Computed values

With HSE06 hybrid DFT, we obtain for a magnesium-vacancy complex in cubic diamond (carbon) (charge +1, spin 3/2, about C2h symmetry, nucleus: C with 3 C at 1.49 to 1.51 Å and 1 Mg at 2.10 Å, with the most spin, mean of 2 alike) (remark: a state with opposed spins is lower; the ground state is unsure) a ¹³C Fermi contact term a of 45.1 MHz, a ¹³C anisotropic hyperfine parameter b (A∥ = a + 2b) of 19.2 MHz, a N↑ − N↓ in the atom's Voronoi cell of 0.505 electrons, a s-orbital spin population in the atom's PAW sphere of 0.029 electrons and a Np↑ − Np↓ in the atom's PAW sphere of 0.309 electrons.
With r2SCAN on HSE06 geometries, we obtain for aluminum on the silicon site paired with oxygen on the carbon site in 4H-silicon carbide (4H polytype, charge 0, spin 1/2, on the hexagonal site of C and the quasi-cubic site of Si, about C1 symmetry, nucleus: C with 4 Si at 1.85 to 1.88 Å, 1.85 Å from the atom with the most spin) (remark: in a test radical the isotropic part was over 25% off the all-electron value) a ¹³C Fermi contact term a of 6.87 MHz and a ¹³C anisotropic hyperfine parameter b (A∥ = a + 2b) of 3.73 MHz.